DFT results

We ran PBEsol on BeSeTeZn (space group No. 156) (ε_biax = +0.75% in the (0001) plane) and found that its ε_⊥ (normal to the (0001) plane) is -0.330 %. When CaAlSiH (space group P3m1) (-1% biaxial strain in the (0001) plane) is calculated with PBEsol, the ε_⊥ (normal to the (0001) plane) is 1.002 %. When GeMgN₂ (space group No. 156) (ε_biax = -0.75% in the (0001) plane) is calculated with PBEsol, the ε_⊥ (normal to the (0001) plane) is 0.362 %. We ran PBEsol on MgO₂Zn (space group No. 187) (ε_biax = +2% in the (0001) plane) and found that its ε_⊥ (normal to the (0001) plane) is -1.696 %. When Ga₃Ni₂ (space group No. 164) (ε_biax = -1% in the (0001) plane) is calculated with PBEsol, the ε_⊥ (normal to the (0001) plane) is 0.512 %. When NaSe₂Y (space group No. 166) (ε_biax = -0.8% in the (0001) plane) is calculated with PBEsol, the ε_⊥ (normal to the (0001) plane) is 0.631 %. When β-CdH₂O₂ (ε_biax = -1% in the (0001) plane) is calculated with PBE+D3(BJ), the ε_⊥ (normal to the (0001) plane) is 0.844 %. We ran PBEsol on ZnGeN2 (space group R-3m) (+1% biaxial strain in the (0001) plane) and found that its ε_⊥ (normal to the (0001) plane) is -0.448 %. When InAlO3 (space group R3m) (-2.4% biaxial strain in the (0001) plane) is calculated with PBEsol, the ε_⊥ (normal to the (0001) plane) is 1.919 %. When GaBP2 (space group P3m1) (+1.2% biaxial strain in the (0001) plane) is calculated with PBEsol, the ε_⊥ (normal to the (0001) plane) is -0.308 %. When wurtzite SiGe (space group P63mc) (-2.4% biaxial strain in the (0001) plane) is calculated with r2SCAN, the ε_⊥ (normal to the (0001) plane) is 0.690 %. When C₂GeSi (space group No. 160) (ε_biax = +2% in the (0001) plane) is calculated with PBEsol, the ε_⊥ (normal to the (0001) plane) is -0.345 %.